Simulation summary

crystal & space group & system & functional & remark & mean density of states in a window of roughly ±0.2 eV centred on EF [states/eV per atom] \\
\hline
ordered Hf0.7Zr0.3 & #71 & - & HSEsol & - & 0.868 \\
SrAu2AgZn2 & P-3m1 & (10-10) surface, 11.6 Å film & r2SCAN+SOC & doubtful & 0.365 \\